Formula & Space group & Functional & Mean atomic volume [Å3/atom] \\
\hline
Tl$_2$CuCdBr$_6$ & #87 & r2SCAN+rVV10 & 29 \\
BaMgAu$_4$In$_2$ & #166 & r2SCAN meta-GGA & 23 \\